Computed values

[optB88-vdW//rev-vdW-DF2] adsorbed layer of N atoms on Cu(111), 0.9 nm² cell: mean formation energy per adsorbate (1.1 per nm², against N2(g)) = 1.32 eV
[PBE0-D3(BJ)//ωB97X-D3(BJ)] gaseous GeMe3(tBu), name: (tert-butyl)trimethylgermane (remark: not checked against measurements): vertical ionization energy = 8.77 eV, adiabatic ionization energy = 7.81 eV
[rev-vdW-DF2] adsorbed layer of O atoms on Co/Si-terminated CoSi2(110), 1.21 nm² cell (remark: not checked against measurements; the surface itself rearranges; at best metastable in rev-vdW-DF2; the program warned about an electronic state; may be far too high, as forms that rebuild the surface were set aside): mean formation energy per adsorbate (19.8 per nm², against O2(g)) = -3.21 eV
[PBE0-D3(BJ)] gaseous MgCp(OEt): dipole moment = 1.25 D, HOMO energy = -6.66 eV, computed HOMO-LUMO gap = 6.13 eV, zero-point energy = 402.8 kJ/mol, standard entropy at 298 K = 420 J/(mol K), harmonic wavenumber of the strongest infrared band = 1276 cm-1
[r2SCAN meta-GGA] La interstitial in hydrogenated amorphous silicon (a-Si:H, 10 at.% H), Fermi level at mid-gap (remark: not checked against measurements; a learned potential made the glass): most stable charge state = 1 e
[PBEsol ΔSCF on r2SCAN+rVV10 geometries] a-SiO2 with OH coverage of 4.1 nm⁻², C atom (in a molecule with no bond to the surface; bonded to 3 H and O) of intact adsorbed MeOH, coverage 0.69 per nm² (remark: not checked against measurements; one small patch, and a learned potential made the glass; the surface is metastable, as it has a lower form): core-level C 1s binding-energy shift (relative to C bonded to 3 H and O in gaseous MeOH) = -0.38 eV
[transition-state theory on r2SCAN+rVV10 (no better than guessing on published processes)] bare Ru(0001) versus methylated amorphous SiO2 (a model of SiOCH), with 2.8 Si-CH3 and 1.4 OH per nm², initial uptake of tricarbonyl(1,3-cyclohexadiene)ruthenium after the inhibitor bis(dimethylamino)dimethylsilane (100 Pa; a layer with a one-molecule gap in each cell wherever it stays, which leaves SiOCH with none), precursor at 10 Pa (remark: this method missed its lab check on sticking probabilities; first steps on ideal surfaces, not a film's selectivity; one patch of a glass that a learned potential made; the limits are for a further step that takes 1 s or no time; the slab may have a lower form; this approach missed its lab check on selectivity; uptake on Ru(0001) may be too high): lower limit of log10 of the uptake rate on Ru(0001) over that on SiOCH (150 °C) = 14.6, lower limit of log10 of the uptake rate on Ru(0001) over that on SiOCH (250 °C) = 13.1, lower limit of log10 of the uptake rate on Ru(0001) over that on SiOCH (350 °C) = 12.0, upper limit of log10 of the uptake rate on Ru(0001) over that on SiOCH (150 °C) = 15.6, upper limit of log10 of the uptake rate on Ru(0001) over that on SiOCH (250 °C) = 15.1, upper limit of log10 of the uptake rate on Ru(0001) over that on SiOCH (350 °C) = 13.5
[HSE06 hybrid DFT] B-Ta2O5 (space group C2/c), point defect Ti_{i} (remark: a lower state may be missing; less sure for a partly filled d or f shell; the host's gap is unsure; this method missed its lab check): transition level above valence band (+4/+3) = 3.38 eV, transition level below conduction band (+4/+3) = 1.38 eV
[B2GP-PLYP-D3(BJ)//ωB97X-D3(BJ)] reaction SeOBr(g) + e⁻ → SeO⁺(g) + Br(g) + 2e⁻ (remark: not checked against measurements): thermochemical threshold energy at 0 K = 11.57 eV
[r2SCAN + Boltzmann transport with a constant mean free path] Mg2Ga5 (space group I4/mmm), r2SCAN structure (remark: not checked against measurements): transverse orbital magnetoresistance Δρ/ρ (averaged over three axes, with field times mean free path at 100 T nm) = 3.4 %, transverse orbital magnetoresistance Δρ/ρ (averaged over three axes, with field times mean free path at 1000 T nm) = 68 %, longitudinal orbital magnetoresistance Δρ/ρ (averaged over three axes, with field times mean free path at 100 T nm) = 1.5 %, longitudinal orbital magnetoresistance Δρ/ρ (averaged over three axes, with field times mean free path at 1000 T nm) = 23 %
[r2SCAN meta-GGA] monoclinic (P21/c) HfO2 with Al on 6.25% and Ce on 3.12% of cation sites and compensating vacancies on 1.56% of O sites, stress-free, one quasi-random Hf29Al2CeO63 cell: mean static permittivity (at fixed strain) = 18.4, lowest principal static permittivity (at fixed strain) = 15.8, middle principal static permittivity (at fixed strain) = 19.5, highest principal static permittivity (at fixed strain) = 20.0
[rev-vdW-DF2] adsorbate-free TiN(100), ordered monolayer of the thiol C6H6S (R-SH → RS* + ½ H2, R = phenyl), 4.48 molecules per nm², 2 per cell (remark: this kind of calculation missed its lab check): monolayer thickness (from the uncoated surface's top atom to the molecules', not counting H) = 5.7 Å